According to PBE, the AuCu3-type In3Y (111) surface (film 10.7 angstroms in thickness) has a γ_surf of 0.66 J m⁻².
According to PBE+D3(BJ), a two-dimensional crystal of Sb2SeTe2 [R3m, no. 160] (2-layer stack) (remark: doubtful) has a CBM depth below vacuum of 4.07 eV.
According to r2SCAN, a substitutional bromine impurity at the selenium site (Br_{Se}) (site 3 of 3) in Ga3InSe3Te [P3m1, no. 156] (substituted fraction x = 1/12) (remark: doubtful: the moment doesn't fit the electron count, so bands are partly filled on this k-mesh) has a total spin magnetic moment of the cell of 0.556 μ_B and a largest local spin magnetic moment μ_spin of 0.054 μ_B.
According to r2SCAN, PtSe4Sn [Imma, no. 74] has a theoretical bandgap of 0.56 eV.
At the LDA level, NbMoW2Te8 [Pm] (remark: doubtful: it includes the strain energy of another functional's geometry) shows an E_mix (ref. NbW3Te8 and NbMo3Te8, both Pm) of 0.529 meV atom⁻¹.
At the PBEsol level, a substitutional gallium dopant (Ga_{Cd}) in hcp cadmium [P6_3/mmc, no. 194] (substituted fraction x = 1/36) shows an electronic DOS in a window of about ±0.4 eV centered on the Fermi energy of 0.247 states/eV per atom.
According to PBE, the HfN3TiZr (010) surface [Imm2, no. 44] (film 6.7 angstroms in thickness) has an electron work function of 2.37 eV.
According to LDA, a two-dimensional crystal of BN (boron nitride) [P-6m2, no. 187] (1-layer-thick film) has a cleavage energy of 0.16 J m⁻².
At the PBEsol level, orthorhombic magnesium silicon nitride shows a theoretical widest band gap in the vicinity of the Fermi level of 3.963 eV and a theoretical highest occupied to lowest unoccupied eigenvalue gap of 3.963 eV. Experiment gives it a band gap of 5.6 eV (X-ray emission and absorption).
According to PBEsol, a substitutional niobium impurity at the zirconium site (Nb_{Zr}) in ZrO2 (zirconia) [Pca2_1, no. 29] (12.5% Nb doping) has a total spin magnetic moment of the cell of 1 μ_B.
At the PBEsol level, a substitutional gallium impurity at the germanium site (Ga_{Ge}) (next to 3 Ag and 6 Sc) in AgGeSc [P-62m, no. 189] (substituted fraction x = 1/9) shows an electronic DOS in a window of about ±0.4 eV centered on the Fermi energy of 0.283 states/eV per atom.
According to PBE, the CCaFKO3 (11-20) surface [P-6m2, no. 187] (film 10.3 angstroms in thickness) has a γ_surf of 0.41 J m⁻².
According to r2SCAN, Si6Ta2W [C222, no. 21] has an electronic DOS in a window of about ±0.2 eV centered on the Fermi energy of 0.264 states/eV per atom.
At the PBEsol level, PaSb2 [P4/nmm] shows an electronic DOS in a window of about ±0.2 eV centered on the Fermi energy of 1.182 states/eV per atom, a shear modulus (VRH average) of 45.41 GPa, an E_Hill of 117.0 GPa, a single-crystal elastic constant C11 of 147.5 GPa, a single-crystal elastic constant C12 of 90.60 GPa and a single-crystal elastic constant C13 of 55.05 GPa.
At the PBE level, a (10-10)-oriented surface of HfN (hafnium nitride) [P6_3/mmc, no. 194] (film 8.2 angstroms in thickness) shows a ⟨dNN⟩ of 2.222 Å, a distance between the top and bottom atomic planes of the slab of 6.849 Å and a separation of the closest pair of atoms of 2.186 Å.
According to optB88-vdW, the Co2Fe (0001) surface [P-3m1, no. 164] (film 18.5 angstroms in thickness) has an electronic DOS in a window of about ±0.2 eV centered on the Fermi energy of 1.245 states/eV per atom, a spin polarization ratio near the Fermi energy of -69.59 % and a largest local spin magnetic moment μ_spin of 2.482 μ_B.
At the PBEsol level, the BiCu (11-20) surface [P6_3/mmc, no. 194] (film 6.5 angstroms in thickness) shows a γ_surf of 0.75 J m⁻².
According to SevenNet-l3i5 (machine-learned potential), a substitutional phosphorus impurity at the carbon site (P_{C}) in CHfNTi [R3m, no. 160] (substituted fraction x = 1/7) has a ΔE_sub of 0.69 eV.
At the PW91 level, HgPd2Te3 [P-3m1, no. 164] shows a ΔHf of -0.27 eV per atom.
At the PBEsol level, ordered InP0.2As0.8 [R3m, no. 160] shows a ΔHf of -0.19 eV per atom.
At the PET-OMat-S (machine-learned potential) level, the ordered Hf0.5Zr0.5Se2 (11-20) surface [R-3m, no. 166] (film 9.9 angstroms in thickness) shows a γ_surf of -0.37 J m⁻².
At the PBEsol level, a neutral Nb-on-Ti antisite in TiNbAlC [P-3m1] (32-atom cell, from the pure elements) shows an energy of formation of 0.18 eV.
At the PBEsol level, the NOTa (110) surface [C2/m, no. 12] (film 11.1 angstroms in thickness) shows an ionisation energy of 6.48 eV.
At the PBE level, CHfNSc [R3m, no. 160] shows a unit-cell parameter a of 3.250 Å and a unit-cell edge length c of 15.95 Å.
According to PBE, the FeNi2Pd2Pt (100) surface [C2, no. 5] (film 6.5 angstroms in thickness) has an electron work function of 5.06 eV.
According to PBEsol, a substitutional hafnium impurity at the indium site (Hf_{In}) (site 2 of 2) in Al2InP3 [Cm, no. 8] (substituted fraction x = 1/6) has a theoretical widest band gap in the vicinity of the Fermi level of 1.485 eV and a theoretical highest occupied to lowest unoccupied eigenvalue gap of 0.000 eV.
According to PBE+D3(BJ), a substitutional chlorine impurity at the oxygen site (Cl_{O}) (next to 3 W) in ordered W0.5Mo0.5O2 [P-6m2, no. 187] (25% Cl doping) has a theoretical widest band gap in the vicinity of the Fermi level of 0.220 eV and a theoretical highest occupied to lowest unoccupied eigenvalue gap of 0.000 eV.
At the SevenNet-l3i5 (machine-learned potential) level, ordered Ta0.5Nb0.5S4 [P422, no. 89] shows a V/N of 19.2 A^3/atom.
At the SCAN level, a neutral P vacancy (site 1 of 2) in CdP2 [Pna21] (24-atom cell, P-rich) (remark: doubtful: it includes the strain energy of another functional's geometry) shows an energy of formation of 2.31 eV.
At the PBE+D3(BJ) level, Bi2Sb2SeTe5 [C2/m, no. 12] shows a mean spacing of neighbouring layers of 9.971 Å.
According to PBE+rVV10L, the (001) surface of NbCrP [Pnma] (3.7 Å film) has an electron work function of 4.19 eV.
According to PBEsol, AlB5N8Sc2 [Cm, no. 8] has a me* of 0.90 m0.